Calculated properties

compound, system, theory, remark, result
gaseous Zr(OMe)3(SMe)⁻, "doublet, anion of: (methanethiolato)trimethoxozirconium", ωB97X-D3(BJ), the ion is at best metastable, central atom–ligand distance d(Zr–O) 2.001 angstrom; Zr–S distance 2.574 angstrom; smallest oxygen–zirconium–oxygen angle 95 degrees; widest O–Zr–O angle 158 degrees; smallest O–Zr–S bond angle 84 degrees; largest oxygen–zirconium–sulfur bond angle 143 degrees
"hydroxylated α-Al2O3(0001), with 15.3 bridging OH per nm²", "C atom (in C6H16HfN2; bonded to 2 H, N and C; C-N 1.45 Å, C-C 1.53 Å) of the adsorbed product of the step O-H* + O-Hf(NEtMe)3* → (O)2Hf(NEtMe)2* + HNEtMe (earlier: Hf(NEtMe)4 binds at O-H and loses NEtMe as HNEtMe), coverage 0.73 per nm²", r²SCAN ΔSCF on r²SCAN+rVV10 geometries, not checked against measurements; the product may have lower forms, "C 1s XPS peak shift in binding energy, referenced to C with bonds to 2 H, N and C in Hf(NEtMe)4 vapour -0.84 eV; initial-state part of the C 1s shift (relative to C bonded to 2 H, N and C in gaseous Hf(NEtMe)4) -0.09 eV; final-state (screening) part of the C 1s shift (relative to C bonded to 2 H, N and C in gaseous Hf(NEtMe)4) -0.75 eV"